Relaxed structures from a DFT study of an O vacancy near the interface of HfO2/SiO2 on Si(001) (model 2)

They can include metastable forms and reference structures, such as a clean host or a free molecule. Learned potentials proposed many of the starting structures, and made any amorphous part.

A periodic cell (H4Hf33O129Si122, charge +2), relaxed in HSE06:
288
Lattice="10.8885 0 0 0 10.8885 0 -0.2638 -0.329 39.0348" pbc="T T T"
O 7.919 7.946 0.196
O 2.67 8.038 0.273
O 2.646 2.538 0.371
Si 8.977 9.141 0.58
Si 7.31 1.608 0.677
Si 1.59 6.87 0.658
Si 6.803 6.851 0.688
Si 1.569 1.391 0.807
Si 8.938 3.41 0.756
Si 3.716 3.687 0.816
Si 3.787 9.151 0.754
Si 10.727 8.005 1.775
Si 5.43 2.505 1.881
Si 7.991 5.213 1.928
Si 10.744 2.505 1.984
Si 2.589 5.283 2.09
Si 5.328 8.003 2.081
Si 2.656 10.689 2.087
Si 8.057 10.731 2.057
Si 9.424 6.608 3.223
Si 4.075 1.178 3.339
Si 6.667 3.893 3.342
Si 1.186 9.31 3.291
Si 9.492 1.114 3.402
Si 1.18 3.912 3.364
Si 3.998 6.599 3.416
Si 6.664 9.4 3.405
Si 2.64 2.547 4.648
Si 8.081 7.977 4.639
Si 8.075 2.525 4.666
Si 5.34 5.226 4.742
Si 10.736 5.288 4.691
Si 2.58 7.978 4.671
Si 10.815 10.652 4.745
Si 5.331 10.725 4.777
Si 1.306 1.165 6.027
Si 9.406 3.896 6.043
Si 1.245 6.619 6.041
Si 6.724 6.617 6.027
Si 6.727 1.195 6.07
Si 3.966 3.884 6.077
Si 3.939 9.332 6.056
Si 9.422 9.309 6.064
Si 5.365 2.545 7.42
Si 10.811 2.529 7.362
Si 2.606 5.267 7.404
Si 8.06 5.26 7.401
Si 5.335 7.964 7.376
Si 10.795 7.965 7.415
Si 2.619 10.701 7.422
Si 8.069 10.698 7.406
Si 4.007 1.165 8.745
Si 9.447 1.181 8.737
Si 1.26 3.89 8.746
Si 6.701 9.316 8.737
Si 6.718 3.917 8.786
Si 3.977 6.622 8.765
Si 9.433 6.603 8.753
Si 1.255 9.336 8.777
Si 2.655 2.542 10.074
Si 8.133 2.57 10.116
Si 10.774 5.235 10.102
Si 5.34 5.269 10.129
Si 2.63 7.991 10.142
Si 8.076 7.965 10.095
Si 5.355 10.681 10.083
Si 10.752 10.68 10.107
Si 1.261 1.177 11.366
Si 6.76 1.153 11.374
Si 1.224 6.601 11.444
Si 4.006 3.876 11.474
Si 6.734 6.618 11.469
Si 9.395 9.318 11.495
Si 4.015 9.361 11.493
Si 9.472 3.923 11.555
Si 5.443 2.478 12.743
Si 0.026 2.517 12.814
Si 2.597 5.252 12.773
Si 10.74 7.926 12.84
Si 5.439 8.023 12.828
Si 8.04 10.727 12.821
Si 2.582 10.756 12.752
Si 8.04 5.273 12.903
Si 4.033 6.606 14.031
Si 3.969 1.238 14.071
Si 9.499 1.161 14.102
Si 1.259 9.337 14.081
Si 6.727 3.79 14.22
Si 1.371 3.855 14.248
Si 9.337 6.669 14.326
Si 6.671 9.461 14.293
Si 4.963 4.886 15.285
Si 2.849 8.147 15.294
Si 3.4 3.107 15.398
Si 10.516 4.925 15.383
Si 10.653 10.515 15.426
Si 8.381 2.639 15.515
Si 4.886 10.52 15.501
Si 8.29 8.44 15.658
O 9.417 3.837 15.902
O 3.883 9.278 15.877
O 9.523 9.455 16.008
H 0.407 0.255 16.614
O 2.194 7.359 16.565
H 5.255 5.246 16.703
O 0.322 5.396 16.769
O 8.063 1.871 16.935
O 5.088 0.358 16.971
O 3.831 2.694 16.972
O 7.596 8.29 17.182
Si 1.202 6.504 17.46
Si 4.671 1.65 17.858
O 0.144 7.563 18.1
Si 7.621 1.431 18.414
O 2.074 5.65 18.543
O 7.651 10.676 18.533
O 6.095 2.004 18.604
Si 7.598 9.075 18.584
O 3.6 1.44 19.102
O 3.987 7.33 19.083
O 4.102 9.878 19.393
Si 10.428 7.924 19.52
O 8.851 8.457 19.496
O 6.356 8.551 19.533
O 8.641 2.005 19.557
Si 3.068 6.139 19.688
Si 4.773 8.497 19.855
Si 3.656 0.299 20.196
O 4.1 5.055 20.268
O 0.552 8.83 20.334
O 10.091 6.56 20.374
O 6.692 5.826 20.635
O 10.499 3.68 20.683
Si 9.668 2.275 20.79
O -0.142 1.026 20.916
O 2.064 6.606 20.903
O 2.277 -0.123 20.999
Si 5.401 5.076 21.221
Hf 8.221 6.878 21.293
O 4.644 0.661 21.412
O 4.275 8.346 21.42
O 5.639 3.545 21.661
Hf 2.006 8.505 21.671
Hf 0.122 5.257 21.785
Si 1.018 0.517 21.901
O 7.056 10.55 21.883
O 8.866 2.245 22.221
O 9.09 8.745 22.302
Si 5.667 0.236 22.537
O 9.095 5.657 22.464
O 6.8 7.948 22.517
O 0.731 10.011 22.738
O 5.073 5.711 22.759
Si 7.641 9.327 22.767
O 1.528 1.659 22.892
O 0.597 7.32 22.952
O 1.983 4.978 23.113
O 10.703 3.954 23.32
O 5.952 1.494 23.534
Hf 4.924 7.731 23.531
O 2.919 8.149 23.494
Hf 5.384 3.596 23.576
O 5.303 9.963 23.645
Hf 10.416 8.764 23.923
Hf 9.054 3.104 23.955
Hf 1.525 3.201 24.144
O 3.633 2.987 24.346
O 7.213 3.925 24.269
O 7.879 9.817 24.304
Hf 2 6.509 24.416
O 9.033 7.547 24.902
O 10.67 2.274 25.241
O 3.849 6.574 25.167
O 6.17 7.57 25.208
Hf 6.513 0.346 25.305
O 8.175 1.778 25.387
O -0.12 10.129 25.433
O 0.795 5.167 25.507
O 0.691 7.745 25.587
O 9.141 4.366 25.931
O 5.253 4.453 25.902
Hf 10.026 6.224 26.089
O 5.75 2.016 26.165
O 1.947 3.098 26.189
Hf 7.708 8.505 26.251
Hf 9.732 0.733 26.375
Hf 3.912 2.883 26.427
Hf 7.157 3.558 26.352
O 5.433 10.171 26.485
Hf 5.234 6.421 26.685
O 8.1 10.445 26.663
Hf 0.186 3.582 27.068
Hf 1.046 9.274 27.054
O 2.959 8.978 27.291
O 3.393 1.169 27.443
O 6.982 5.332 27.403
O 9.151 7.554 27.425
O 6.476 7.877 27.734
O 9.762 2.186 27.82
O 0.095 -0.028 27.915
O 10.594 5.418 27.928
O 3.931 6.406 28.23
Hf 4.438 10.339 28.241
O 7.272 2.856 28.317
O 3.884 3.723 28.343
O 0.771 7.95 28.535
O 1.094 2.795 28.708
O 6.478 10.33 29.062
Hf 2.988 2.123 29.245
Hf 7.229 4.701 29.275
Hf 10.029 6.945 29.276
Hf 2.757 7.893 29.303
O 2.545 10.087 29.44
O 4.674 1.068 29.601
Hf 10.637 1.343 29.575
O 4.582 8.678 29.581
Hf 6.526 8.354 29.73
Hf 6.674 1.405 29.753
Hf 4.272 5.087 29.946
O 6.09 6.248 29.877
O 8.94 5.155 30.049
O 8.669 0.847 30.126
O 8.699 8.324 30.104
O 5.894 3.607 30.281
O 2.782 6.171 30.513
O 1.725 1.322 30.63
O -0.158 10.432 30.715
O 0.048 6.317 30.94
O 3.285 3.358 30.98
O 1.795 8.265 31.145
O 10.669 2.731 31.248
Hf 8.867 10.089 31.313
Hf 1.815 10.223 31.307
O 6.885 9.431 31.603
O 6.572 1.622 31.681
Hf 10.127 4.62 31.663
O 4.928 5.14 32.057
Hf 1.73 2.622 32.242
Hf 5.284 2.992 32.252
Hf 1.699 6.601 32.324
O 3.436 10.041 32.38
O 1.121 4.548 32.523
O 5.361 7.769 32.632
O 3.86 1.675 32.875
O 1.222 0.651 33.029
Si 6.235 9.056 33.074
O 8.957 4.915 33.164
Si 4.828 6.331 33.186
O 9.064 10.312 33.246
Si 4.05 0.125 33.474
O 3.269 6.511 33.495
O 0.399 7.386 33.56
O 5.513 10.368 33.731
O 5.946 3.375 34.019
O 7.397 8.601 34.097
O 5.783 5.951 34.415
O 1.636 2.519 34.513
Si 1.64 0.82 34.598
Si 8.602 9.571 34.64
O 3.117 0.205 34.814
Si 9.155 4.848 34.782
O 10.226 3.646 35.012
Si 6.204 4.539 35.102
Si -0.125 7.451 35.082
O 9.859 8.773 35.252
O 9.787 6.193 35.373
O 7.765 4.548 35.507
Si 0.807 3.473 35.642
O 0.636 0.339 35.73
O 1.591 4.834 35.827
O 7.98 10.471 35.825
O 1.149 7.39 36.086
O 5.297 4.363 36.396
Si 1.839 6.114 36.826
O 0.738 2.591 36.971
O 3.447 6.21 36.996
Si 0.189 1.069 37.136
O 9.488 1.093 37.241
Si 8.315 -0.023 37.369
Si 4.601 5.211 37.582
O 7.059 0.653 38.141
O 1.054 5.845 38.214
O 8.932 9.602 38.18
O 0.851 0.373 38.406
H 9.037 3.479 38.405
O 5.731 6.031 38.378
O 3.904 4.086 38.472
H 4.133 9.412 38.568

A periodic cell (H4Hf33O129Si122, charge +2), relaxed in HSE06:
288
Lattice="10.8885 0 0 0 10.8885 0 -0.2638 -0.329 39.0348" pbc="T T T"
O 7.878 7.929 0.152
O 2.641 8.026 0.213
O 2.599 2.536 0.309
Si 6.758 6.826 0.626
Si 1.555 6.858 0.581
Si 8.939 9.115 0.559
Si 1.515 1.388 0.726
Si 7.253 1.573 0.653
Si 8.88 3.382 0.722
Si 3.753 9.139 0.708
Si 3.669 3.678 0.771
Si 10.693 7.976 1.735
Si 5.378 2.49 1.847
Si 10.698 2.485 1.94
Si 7.941 5.194 1.888
Si 2.537 5.271 2.04
Si 5.287 7.979 2.033
Si 2.601 10.68 2.019
Si 8.015 10.705 2.035
Si 9.383 6.585 3.186
Si 1.149 9.296 3.247
Si 4.019 1.159 3.295
Si 1.135 3.896 3.322
Si 6.621 3.876 3.309
Si 9.454 1.096 3.37
Si 3.953 6.582 3.373
Si 6.619 9.372 3.373
Si 2.597 2.533 4.614
Si 8.036 2.51 4.636
Si 2.543 7.966 4.637
Si 8.044 7.956 4.61
Si 5.295 5.211 4.709
Si 10.695 5.268 4.66
Si 10.779 10.633 4.712
Si 5.284 10.707 4.738
Si 1.268 1.148 6.001
Si 6.686 1.175 6.038
Si 3.927 3.867 6.048
Si 9.369 3.879 6.019
Si 1.207 6.604 6.01
Si 6.686 6.597 6.001
Si 3.902 9.316 6.031
Si 9.387 9.291 6.036
Si 10.776 2.514 7.341
Si 5.33 2.529 7.396
Si 8.025 5.244 7.381
Si 2.571 5.254 7.379
Si 5.303 7.95 7.354
Si 10.76 7.95 7.393
Si 2.585 10.688 7.401
Si 8.033 10.681 7.38
Si 3.976 1.151 8.729
Si 9.413 1.165 8.718
Si 1.229 3.876 8.727
Si 3.947 6.606 8.746
Si 9.398 6.588 8.738
Si 6.672 9.299 8.72
Si 6.686 3.898 8.769
Si 1.224 9.32 8.758
Si 2.628 2.533 10.063
Si 8.103 2.554 10.105
Si 10.746 5.223 10.088
Si 5.312 5.256 10.116
Si 8.044 7.949 10.09
Si 2.605 7.978 10.128
Si 5.329 10.668 10.069
Si 10.722 10.665 10.091
Si 6.733 1.136 11.371
Si 1.234 1.163 11.352
Si 1.199 6.586 11.433
Si 3.984 3.866 11.47
Si 9.444 3.912 11.543
Si 6.701 6.601 11.473
Si 3.995 9.347 11.484
Si 9.37 9.306 11.488
Si 5.425 2.467 12.745
Si 2.565 10.747 12.737
Si 0.002 2.506 12.803
Si 2.576 5.245 12.773
Si 10.722 7.915 12.832
Si 5.411 8.011 12.84
Si 8.015 10.71 12.823
Si 8.017 5.257 12.906
Si 3.949 1.223 14.069
Si 9.478 1.152 14.096
Si 3.998 6.601 14.055
Si 1.25 9.327 14.068
Si 1.355 3.836 14.24
Si 6.716 3.766 14.238
Si 9.32 6.661 14.322
Si 6.657 9.442 14.311
Si 4.947 4.875 15.284
Si 2.821 8.153 15.326
Si 3.389 3.093 15.402
Si 10.505 4.916 15.368
Si 10.651 10.515 15.407
Si 8.383 2.615 15.546
Si 4.876 10.518 15.509
Si 8.294 8.434 15.682
O 9.408 3.832 15.901
O 3.864 9.283 15.899
O 9.532 9.451 15.998
H 0.413 0.262 16.588
O 2.125 7.413 16.612
H 5.234 5.234 16.705
O 0.322 5.392 16.747
O 5.111 0.387 16.954
O 8.137 1.844 16.983
O 3.836 2.697 16.977
O 7.649 8.282 17.223
Si 1.153 6.508 17.481
Si 4.703 1.669 17.864
O 0.045 7.494 18.158
Si 7.654 1.418 18.459
O 6.137 2.033 18.594
O 2.02 5.636 18.566
Si 7.593 9.056 18.634
O 7.608 10.663 18.582
O 3.663 1.467 19.13
O 3.818 7.401 19.062
O 4.236 9.927 19.323
O 6.335 8.437 19.505
O 8.68 1.966 19.627
Si 10.388 7.936 19.579
O 8.853 8.53 19.589
Si 3.057 6.113 19.678
Si 4.747 8.495 19.807
Si 3.782 0.299 20.199
O 4.217 5.132 20.183
O 0.62 8.718 20.374
O 10.012 6.577 20.465
O 10.618 3.658 20.62
O 6.814 5.715 20.717
Si 9.763 2.249 20.82
O -0.056 0.986 20.914
O 2.054 6.395 20.989
O 2.39 10.71 20.954
Si 5.424 5.102 21.256
O 4.817 0.636 21.375
O 4.239 8.325 21.356
Hf 8.241 6.774 21.513
Hf 0.211 5.258 21.633
Hf 2.093 8.426 21.717
O 5.432 3.608 21.843
Si 1.145 0.472 21.854
O 7.199 10.452 21.948
O 9.1 2.378 22.294
Si 5.78 0.169 22.556
O 9.147 5.395 22.557
O 6.927 7.929 22.623
O 9.256 8.628 22.591
O 5.122 5.903 22.715
O 0.884 9.98 22.73
O 1.698 1.628 22.796
Si 7.81 9.3 22.908
O 0.722 7.22 23.084
O 0.32 4.224 23.331
O 2.991 8.098 23.497
O 5.218 9.862 23.51
O 6.119 1.366 23.579
Hf 5.02 7.856 23.629
Hf 5.092 3.974 23.729
O 2.874 4.766 23.739
Hf 9.202 3.604 23.859
Hf 1.817 3.046 24.171
O 7.092 4.041 24.183
Hf -0.135 8.845 24.157
O 7.881 9.869 24.42
O 3.869 2.528 24.516
Hf 2.156 6.508 24.567
O 8.39 1.973 25.247
O 0.022 2.489 25.182
Hf 6.843 0.649 25.3
O 4.014 6.791 25.257
O 6.332 7.724 25.32
O 9.398 7.97 25.496
O 0.339 10.449 25.485
O 1.135 8.092 25.621
O 9.227 4.383 25.77
O 5.178 4.484 25.979
O 0.876 5.602 25.956
O 2.132 3.358 26.201
Hf 9.944 0.937 26.277
Hf 7.289 3.819 26.252
O 5.987 2.07 26.471
Hf 4.037 2.787 26.52
Hf 7.671 8.762 26.509
O 5.896 10.199 26.473
Hf 5.356 6.556 26.749
O 8.391 10.656 26.704
Hf 10.586 7.025 26.843
Hf 0.207 3.843 26.919
O 7.194 5.702 27.114
Hf 1.695 10.035 27.189
O 3.01 0.834 27.303
O 3.378 8.886 27.408
O 9.806 2.396 27.678
O 0.162 0.207 27.996
O 10.11 5.346 28.008
O 6.247 8.154 27.958
O 9.036 7.857 28.09
O 0.806 8.053 28.238
Hf 4.915 10.141 28.203
O 7.403 3.451 28.26
O 4.074 6.357 28.307
O 3.859 3.629 28.431
O 1.143 2.949 28.67
Hf 8.196 5.294 28.948
O 4.802 1.133 29.079
Hf 2.817 7.832 29.201
Hf 2.925 2.027 29.254
O 6.649 10.323 29.348
Hf 10.545 1.622 29.426
O 2.228 9.953 29.352
Hf 6.753 1.852 29.484
O 8.657 1.122 29.844
O 6.431 6.153 29.819
Hf 10.124 8.182 29.84
O 4.474 8.758 29.833
Hf 4.576 5.01 29.91
Hf 6.399 8.252 30.097
O 5.71 3.341 30.316
O 8.499 4.019 30.399
O 1.516 1.202 30.525
O 9.783 6.319 30.476
O 3.011 6.218 30.555
O 8.338 8.631 30.622
O 10.355 10.143 30.69
O 1.211 8.048 30.851
O 3.202 3.029 31.083
Hf 1.447 10.139 31.221
O 10.602 2.748 31.286
Hf 8.18 10.616 31.33
O 6.779 1.414 31.505
Hf 9.827 4.67 31.633
O 6.43 9.617 31.821
O 4.908 4.878 32.026
Hf 1.497 2.636 32.128
Hf 5.309 2.629 32.223
O 1.042 4.689 32.215
Hf 1.827 6.547 32.267
O 5.598 7.434 32.396
O 2.918 9.611 32.443
O 4.145 1.069 32.73
O 1.049 0.658 32.915
Si 4.897 6.1 33.083
O 8.763 5.041 33.191
Si 6.109 8.804 33.178
O 8.745 10.523 33.226
O 3.371 6.484 33.428
O 0.376 7.201 33.433
Si 3.784 10.543 33.452
O 5.925 3.182 33.996
O 5.007 9.637 34
O 7.389 8.504 34.09
O 1.564 2.519 34.391
O 5.799 5.778 34.355
Si 1.459 0.809 34.487
Si 8.533 9.593 34.552
O 2.862 0.083 34.733
O 10.212 3.728 34.845
Si 9.067 4.894 34.769
Si -0.168 7.43 34.946
O 9.898 8.821 34.962
Si 6.185 4.364 35.07
O 9.69 6.247 35.373
Si 0.757 3.497 35.535
O 7.737 4.428 35.53
O 0.423 0.416 35.62
O 1.578 4.835 35.724
O 7.934 10.376 35.829
O 1.116 7.382 35.951
O 5.241 4.271 36.351
Si 1.815 6.122 36.727
O 0.622 2.638 36.87
O 3.426 6.19 36.902
Si 0.068 1.118 37.064
O 9.372 1.11 37.226
Si 8.252 -0.062 37.357
Si 4.567 5.181 37.513
O 6.982 0.588 38.128
O 1.027 5.867 38.115
O 8.921 9.589 38.17
O 0.789 0.42 38.301
O 5.707 6.001 38.299
H 8.979 3.462 38.373
O 3.847 4.098 38.435
H 4.107 9.401 38.526

A periodic cell (H4Hf33O129Si122, charge +1, net moment 1 μB), relaxed in HSE06:
288
Lattice="10.8885 0 0 0 10.8885 0 -0.2638 -0.329 39.0348" pbc="T T T"
O 7.905 7.925 0.211
O 2.661 8.03 0.286
O 2.636 2.521 0.389
Si 1.58 6.855 0.642
Si 8.966 9.116 0.591
Si 7.304 1.584 0.681
Si 6.782 6.827 0.682
Si 1.556 1.372 0.808
Si 8.926 3.389 0.758
Si 3.704 3.672 0.823
Si 3.779 9.14 0.761
Si 10.719 7.982 1.778
Si 5.421 2.486 1.883
Si 7.976 5.194 1.926
Si 10.732 2.487 1.987
Si 2.572 5.269 2.09
Si 5.316 7.984 2.084
Si 2.644 10.674 2.094
Si 8.047 10.71 2.067
Si 9.411 6.589 3.223
Si 4.064 1.163 3.343
Si 6.655 3.875 3.345
Si 1.174 9.292 3.294
Si 9.481 1.098 3.408
Si 1.166 3.898 3.365
Si 3.982 6.584 3.418
Si 6.651 9.382 3.41
Si 2.629 2.534 4.65
Si 8.07 7.96 4.642
Si 8.063 2.51 4.671
Si 5.326 5.211 4.743
Si 10.722 5.271 4.695
Si 2.568 7.963 4.677
Si 10.804 10.636 4.749
Si 5.319 10.709 4.782
Si 1.294 1.151 6.03
Si 9.394 3.882 6.048
Si 1.231 6.604 6.045
Si 6.711 6.602 6.029
Si 6.715 1.18 6.074
Si 3.954 3.87 6.08
Si 3.927 9.318 6.061
Si 9.41 9.294 6.067
Si 5.353 2.532 7.424
Si 10.8 2.516 7.366
Si 8.048 5.247 7.406
Si 2.595 5.254 7.407
Si 5.324 7.951 7.38
Si 10.782 7.951 7.42
Si 2.607 10.689 7.427
Si 8.057 10.684 7.41
Si 9.435 1.168 8.74
Si 1.248 3.879 8.75
Si 6.689 9.303 8.741
Si 3.995 1.154 8.75
Si 6.706 3.904 8.79
Si 3.966 6.609 8.77
Si 9.418 6.591 8.76
Si 1.243 9.322 8.779
Si 2.645 2.533 10.078
Si 8.122 2.559 10.12
Si 10.763 5.226 10.107
Si 5.33 5.258 10.134
Si 2.619 7.98 10.146
Si 8.061 7.954 10.105
Si 5.344 10.67 10.088
Si 10.74 10.666 10.109
Si 6.749 1.143 11.378
Si 1.25 1.164 11.364
Si 1.212 6.592 11.45
Si 3.996 3.868 11.48
Si 6.717 6.608 11.483
Si 9.383 9.308 11.501
Si 4.005 9.35 11.498
Si 9.46 3.914 11.557
Si 5.434 2.469 12.748
Si 0.015 2.503 12.81
Si 2.588 5.245 12.779
Si 10.73 7.919 12.846
Si 5.42 8.013 12.845
Si 2.575 10.748 12.751
Si 8.027 10.717 12.827
Si 8.032 5.266 12.911
Si 3.961 1.227 14.074
Si 9.486 1.156 14.101
Si 4.006 6.603 14.057
Si 1.252 9.334 14.081
Si 1.363 3.837 14.239
Si 6.718 3.783 14.226
Si 9.329 6.666 14.336
Si 6.66 9.452 14.302
Si 4.953 4.88 15.288
Si 2.82 8.147 15.326
Si 3.394 3.098 15.398
Si 10.516 4.916 15.373
Si 10.647 10.514 15.422
Si 8.374 2.633 15.522
Si 4.878 10.515 15.513
Si 8.281 8.439 15.674
O 9.41 3.837 15.889
O 3.87 9.276 15.883
O 9.525 9.448 15.997
H 0.405 0.258 16.605
O 2.127 7.405 16.6
H 5.247 5.234 16.706
O 0.36 5.362 16.74
O 8.07 1.866 16.936
O 5.088 0.365 16.967
O 3.841 2.694 16.963
O 7.588 8.302 17.184
Si 1.177 6.485 17.489
Si 4.679 1.656 17.867
O 0.063 7.46 18.148
Si 7.637 1.436 18.429
O 2.08 5.628 18.537
O 7.646 10.684 18.53
O 6.107 2.016 18.595
Si 7.585 9.078 18.602
O 3.602 1.456 19.096
O 3.938 7.347 19.053
O 4.057 9.889 19.349
O 8.671 2.022 19.547
O 8.838 8.482 19.496
O 6.307 8.566 19.493
Si 10.38 7.909 19.565
Si 3.062 6.141 19.688
Si 4.731 8.512 19.827
Si 3.644 0.301 20.184
O 4.128 5.089 20.252
O 0.558 8.813 20.307
O 10.049 6.574 20.478
O 10.533 3.734 20.64
O 6.732 5.794 20.687
Si 9.687 2.339 20.796
O 2.04 6.574 20.902
O 2.268 -0.102 20.988
O -0.126 1.089 20.961
Si 5.4 5.087 21.25
O 4.668 0.64 21.369
O 4.237 8.355 21.387
Hf 8.246 6.772 21.478
O 5.591 3.544 21.662
Hf 1.99 8.505 21.68
Hf 0.218 5.259 21.813
O 7.071 10.516 21.832
Si 1.036 0.542 21.926
O 8.853 2.358 22.197
O 9.101 8.695 22.307
Si 5.688 0.21 22.499
O 6.808 7.936 22.538
O 9.135 5.511 22.606
Si 7.661 9.319 22.749
O 0.725 10.015 22.713
O 5.069 5.732 22.765
O 1.595 1.63 22.944
O 0.596 7.33 22.954
O -0.057 3.879 23.238
O 2.029 5.015 23.172
O 5.993 1.484 23.466
O 2.913 8.182 23.49
Hf 5.398 3.557 23.587
Hf 4.923 7.756 23.555
O 5.307 9.948 23.598
Hf 9.084 3.273 23.918
Hf 10.431 8.808 23.962
Hf 1.575 3.194 24.189
O 7.205 4.007 24.217
O 7.916 9.87 24.26
O 3.649 2.966 24.363
Hf 2.01 6.557 24.458
O 9.019 7.608 24.903
O 3.868 6.638 25.172
O 6.185 7.637 25.2
Hf 6.602 0.443 25.275
O 8.245 1.879 25.313
O -0.15 2.386 25.269
O -0.062 10.223 25.412
O 0.775 5.271 25.563
O 0.692 7.838 25.559
O 5.262 4.518 25.896
O 9.157 4.466 25.864
O 5.778 2.109 26.022
Hf 10.013 6.329 26.14
O 1.994 3.236 26.242
Hf 7.187 3.667 26.321
Hf 7.707 8.618 26.258
Hf 9.798 0.839 26.359
Hf 3.951 2.933 26.447
O 5.549 10.246 26.473
O 8.158 10.564 26.616
Hf 5.291 6.469 26.683
Hf 1.119 9.377 27.045
Hf 0.2 3.69 27.117
O 3.038 9.03 27.239
O 3.434 1.204 27.424
O 7.054 5.423 27.357
O 9.209 7.775 27.406
O 6.493 7.944 27.721
O 9.792 2.269 27.804
O 0.159 0.068 27.913
O 10.449 5.483 27.983
O 7.213 2.925 28.209
O 3.987 6.433 28.216
Hf 4.522 10.357 28.241
O 3.924 3.758 28.351
O 0.839 7.957 28.413
O 1.103 2.904 28.774
O 6.529 10.376 29.078
Hf 3.014 2.155 29.233
Hf 7.402 4.771 29.279
Hf 10.017 7.149 29.289
Hf 2.798 7.902 29.252
O 2.565 10.044 29.414
O 4.711 1.106 29.566
Hf 10.637 1.445 29.608
O 4.635 8.693 29.568
Hf 6.712 1.508 29.7
Hf 6.596 8.337 29.727
Hf 4.355 5.108 29.938
O 6.136 6.275 29.914
O 8.68 0.936 30.073
O 8.758 8.519 30.121
O 8.898 3.998 30.214
O 5.957 3.656 30.255
O 2.805 6.179 30.473
O 1.804 1.287 30.602
O -0.187 10.515 30.745
O -0.194 6.16 30.894
O 3.36 3.338 30.975
O 1.63 8.225 31.033
Hf 1.783 10.188 31.266
Hf 8.813 10.235 31.321
O -0.104 2.544 31.439
O 6.593 1.607 31.65
O 6.892 9.383 31.624
Hf 10.066 4.429 31.708
O 4.926 5.135 32.063
Hf 1.798 2.574 32.248
Hf 5.31 2.982 32.206
Hf 1.617 6.531 32.213
O 3.398 9.989 32.365
O 1.163 4.497 32.476
O 5.327 7.75 32.674
O 3.889 1.635 32.857
O 1.248 0.593 33.034
Si 6.23 9.019 33.08
O 8.899 4.876 33.195
Si 4.753 6.317 33.183
O 9.019 10.367 33.277
Si 4.038 0.081 33.443
O 3.178 6.507 33.408
O 0.367 7.323 33.515
O 5.498 10.333 33.72
O 5.935 3.363 34.005
O 7.392 8.575 34.112
O 1.619 2.477 34.529
O 5.648 5.927 34.461
Si 1.646 0.774 34.594
Si 8.593 9.558 34.63
O 3.129 0.175 34.809
Si 9.115 4.838 34.796
O 10.191 3.631 35.045
Si -0.139 7.421 35.035
Si 6.159 4.521 35.095
O 9.867 8.759 35.215
O 9.769 6.178 35.384
O 7.716 4.574 35.53
Si 0.784 3.437 35.637
O 0.65 0.298 35.744
O 1.58 4.791 35.833
O 7.971 10.426 35.848
O 1.139 7.361 36.047
O 5.278 4.307 36.414
Si 1.821 6.091 36.795
O 0.72 2.564 36.98
O 3.429 6.186 36.992
Si 0.19 1.037 37.131
O 9.488 1.058 37.257
Si 8.314 -0.055 37.374
Si 4.583 5.185 37.57
O 7.059 0.622 38.157
O 1.043 5.847 38.201
O 8.932 9.577 38.203
O 0.846 0.349 38.416
H 9.028 3.457 38.408
O 5.709 6.013 38.377
O 3.885 4.08 38.491
H 4.128 9.404 38.579
